DFT results

When an extra Cu atom in amorphous Al2SiO5 (charge +1, mean over cells) is calculated with HSE06 on r²SCAN geometries (remark: not checked against measurements; a learned potential made the glass), the Em (10 Å, from lowest-energy site) is 1.34 eV.
We ran r²SCAN+rVV10 on the reaction InMe3 → InMe2* + Me* (InMe3 = trimethylindium) on clean (100)-oriented TiN surface (simulation cell cross-section 1.16 nm²) (remark: this method missed its lab check on barriers; a structure isn't fully relaxed) and found that its activation barrier relative to the adsorbed state is 0.64 eV and its ΔETS (vs. separated reactants) is -0.85 eV.
When an S atom (in C2H5S; bonded to C, and to 2 Ru of the surface) of reacted EtSH (split into C2H5S (on Ru) and H (on Ru)) on RuAl(110) (clean surface) (areal coverage of 1.00 per square nanometer) is calculated with PBEsol ΔSCF on r²SCAN+rVV10 geometries (remark: its lab check passed, but had no case like this; other products may be lower), the S 2p3/2 binding energy (referenced to the Fermi level, calibrated to one measured line) is 162.36 eV.
When the reaction Sn(CH3)4* → Sn vacancy + Sn(CH3)4(g) at a top Sn atom (originally bonded to 6 F) on (001)-oriented SnF4 surface (1.65 nm^2 surface supercell) is calculated with r²SCAN+rVV10 (remark: not checked against measurements; a state is an ion pair, not a neutral adsorbed molecule; a state may be metastable), the ΔE_des of the etch product is 2.31 eV.
We ran a collision-limit estimate on r²SCAN-D4//PBE0-D3(BJ) on the gas-phase reaction Rh(thd)(cod) → Rh(thd) + cod (cod: 1,5-cyclooctadiene, thd: 2,2,6,6-tetramethyl-3,5-heptanedionato) (remark: not checked against measurements; the functionals disagree widely; a ground state's spin is unsure; the program warned about an electronic state) and found that its log10 k∞ (s⁻¹), upper bound, 200 °C is -23.1, its log10 k∞ (s⁻¹), upper bound, 300 °C is -15.4 and its log10 k∞ (s⁻¹), upper bound, 400 °C is -10.0.
When gaseous InMe(OH)2⁺ (doublet, cation of: dihydroxo(methyl)indium) is calculated with ωB97X-D3(BJ), the net Hirshfeld charge on the In atom is 0.96 e, the charge on the methyl ligand from Hirshfeld population analysis is 0.08 e, the charge on each hydroxyl ligand (Hirshfeld) is -0.02 e, the In Hirshfeld spin population is -0.01, the Hirshfeld spin population on the methyl ligand is -0.01 and the Hirshfeld spin population ρs of each hydroxo group is 0.51.
We ran HSE06 on r²SCAN geometries on a Zn atom (bonded to 4 O; 3.75 Å from the defect) at an O vacancy (charge 0; the missing O was bonded to 2 In, 1 Ga and 1 Zn; nearest metals Ga at 1.5 Å, In at 1.9 Å, Zn at 2.0 Å, In at 2.6 Å and Ga at 3.0 Å) in amorphous In-Ga-Zn oxide (In:Ga:Zn = 3:1:2) (remark: such values missed their lab check; a learned potential made the glass) and found that its ⁶⁷Zn C_Q is -13.7 MHz.
When the reaction of Si(NH2)2F-N(SiH3)2 (SiN cluster model) with liquid water to break the Si-N bond (neat H₂O, associative path, 3 added explicit H₂O) is calculated with ωB97M-V/C-PCM//B3LYP-D4 (remark: this method missed its lab check; in ωB97M-V/SMD it lies below a neighboring minimum, so is no barrier from that side), the relative Gibbs energy of TS1 (Si-O formation, 25 °C, separated reactants taken as zero) is 48.6 kJ mol⁻¹, the G_rel (TS5, H transfer, 25 °C, zero at separated reactants) is 30.3 kJ mol⁻¹ and the Gibbs energy of the seventh transition state relative to the separated reactants (Si-N breaks, 25 °C) is 24.3 kJ/mol.